Calculated properties

Within DFT (r2SCAN), Zn substituting for Cu in LiBeIrCu [F-43m] (1 in 8) is found to have a unit cell dimension a of 5.564 angstrom, a ⟨d⟩ from the doped site to its 8 NNs of 2.449 angstrom and a volumetric strain based on volume per atom of 0.733 %.
Within DFT (r2SCAN), In3Al3As2Sb4 [P3m1] is found to have a unit cell dimension a of 4.400 angstrom and a c-axis length of 21.48 angstrom.
Within DFT (r2SCAN), Ga substituting for Zn (site 1 of 4) in MnZn4Se5 [Cm] (1 in 12) is found to have a unit cell dimension a of 7.003 angstrom, a b of 4.043 angstrom, a c-axis length of 16.79 angstrom, a ⟨d⟩ from the doped site to its 4 NNs of 2.554 angstrom and a volumetric strain based on volume per atom of 1.052 %.
As substituting for Te (site 1 of 6) in Bi3SbTe6 [P1] (1 in 18) was studied in PBE+D3(BJ), where its unit cell dimension a equals 4.352 angstrom, its b equals 7.456 angstrom, its c-axis length equals 10.31 angstrom, its ⟨d⟩ from the doped site to its 3 NNs equals 2.848 angstrom and its volumetric strain based on volume per atom equals -2.276 %.
Within DFT-PBE, zinc-blende InP [F-43m] is found to have a unit cell dimension a of 5.959 angstrom, a density ρ of 4.575 g cm⁻³, a mean nearest-neighbour distance of 2.580 angstrom and an average distance from P to its 4 nearest neighbors of 2.580 angstrom. In experiments on it, a = 5.868 Å (zincblende, 77 K) and the density is 4787 kg/m³ (cubic -43m).
Within DFT (LDA), tetragonal Ba2TiSnO6 [P4mm] is found to have a unit cell dimension a of 5.650 angstrom, a c-axis length of 4.066 angstrom, a density ρ of 6.874 g cm⁻³, a mean nearest-neighbour distance of 2.112 angstrom and an average distance from Ba to its 12 nearest neighbors of 2.843 angstrom.
Within DFT-PBEsol, an Ag substitutional on vanadium in cubic MnV [Pm-3m] (1 out of 16) is found to have a unit cell dimension a of 2.847 angstrom, a ⟨d⟩ from the doped site to its 8 NNs of 2.571 angstrom and a volumetric strain based on volume per atom of 1.173 %.
A Si substitutional on Ga in rhombohedral ordered Ga0.5Al1.5O3 [R3] (1 out of 4) was studied in DFT-PBE, where its unit cell dimension a equals 4.878 angstrom, its c-axis length equals 13.27 angstrom, its ⟨d⟩ from the doped site to its 6 NNs equals 1.862 angstrom and its volumetric strain based on volume per atom equals 0.388 %.
A N substitutional on O (site 3 of 3) in rhombohedral ordered Mg0.8Zn0.2O [R-3m] (1 out of 20) was studied in DFT-PBE, where its unit cell dimension a equals 3.020 angstrom, its c-axis length equals 37.09 angstrom, its ⟨d⟩ from the doped site to its 6 NNs equals 2.137 angstrom and its volumetric strain based on volume per atom equals 0.362 %.
A N substitutional on O (site 5 of 6) in monoclinic ordered Mg0.5Zn0.5O [Cm] (with 5.56% nitrogen) was studied in DFT-PBE, where its unit cell dimension a equals 11.84 angstrom, its b equals 3.322 angstrom, its c-axis length equals 7.756 angstrom, its ⟨d⟩ from the doped site to its 4 NNs equals 2.034 angstrom and its volumetric strain based on volume per atom equals 0.582 %.
A Pt substitutional on Ag in tetragonal Ti2Ag [I4/mmm] (1 out of 9) was studied in DFT-PBEsol, where its unit cell dimension a equals 2.912 angstrom, its c-axis length equals 11.62 angstrom, its ⟨d⟩ from the doped site to its 12 NNs equals 2.860 angstrom and its volumetric strain based on volume per atom equals -0.665 %.
monoclinic ordered Hf0.5Ti0.5O2 [P2/c] was studied in DFT-PBEsol, where its unit cell dimension a equals 5.462 angstrom, its b equals 5.475 angstrom, its c-axis length equals 5.738 angstrom and its ∠(a, c) of the conventional cell equals 118.1 deg.